First-principles data

freestanding (1̄11)-oriented monoclinic ZrO₂ (P21/c) thin film with a thickness of 6 cation layers, bare, doped with 1 Y for Zr and 1 interstitial H per 44 Å² cell, dopants in the middle layers by r2SCAN+rVV10 (remark: not checked against measurements; the k-mesh can miss a band edge) => IE (higher-E_vac face) 6.84 eV, ionization energy of the surface with the lower vacuum level 6.70 eV, electron affinity of the surface with the higher vacuum level 2.94 eV, E_vac − E_CBM on the side where the vacuum level is lower 2.80 eV, calculated band gap (counting any surface states) 3.90 eV